Computed values

With r2SCAN+rVV10, we obtain for BaSnAsO (P63mc) an unscreened intraband plasma energy of 3.99 eV, a minimum principal-axis bare plasma energy ħω_p,min of 1.05 eV, a lowest bulk plasmon energy of 1.45 eV, an onset of interband transitions of 1.74 eV, a spectral width of the transmission window above the plasmon of 0.29 eV and a solar energy absorption of an opaque layer of 61 %.